Calculated properties

Crystal & Space group & System & Functional & Mean distance to the nearest neighbour [Å] & Distance between the film's outermost nuclei [Å] & Shortest distance between two atoms [Å] \\
\hline
MnFeP2 & Pmn21 & (010) surface, 15.5 Å film & PBEsol & 2.228 & 14.75 & 2.220 \\
(010)-oriented alpha-TiO surface & - & 4.1-Å-thick slab & LDA & 2.001 & 2.443 & 1.991 \\
(010)-oriented ScInN$_2$ surface & C2/m, No. 12 & 4.8-Å-thick slab & PBEsol & 2.180 & 3.329 & 2.037 \\
(010)-oriented Ga$_5$As$_4$Sb surface & Cm, No. 8 & 6.1-Å-thick slab & PBEsol & 2.465 & 4.850 & 2.425 \\